First-principles data

compound, symmetry, system, method, calculated electronic band gap [eV], measured
monoclinic Y2O3, C2/m, +3.38% shear strain between [100] and [010], DD-RSH-CAM, 7.0, unstrained Y2O3 (Ia-3): band gap = 5.6 eV (approximate)
Cd₃Zn₃S₅Se, No. 156, -, HSE06, 2.3, -
CuCrO2, Cmcm, -, HSE06, 3.3, CuCrO2 (R-3m): band gap = 3.2 eV
GaAl₃N₂P₂, No. 6, uniaxially strained by +1.5% along [001], r²SCAN, 1.0, -